First-principles data

formula & symmetry & case & functional & result \\
\hline
NbS$_{2}$ & - & nanosheet, in-plane uniaxial ε = +2%, ⊥ shortest lattice translation & rVV10 & lowest optical phonon at the zone centre (negative if imaginary) 181.2 cm⁻¹ \\
monoclinic La$_{5}$ScAs$_{6}$ & C2/m & - & r2SCAN & formation energy -1.77 eV per atom \\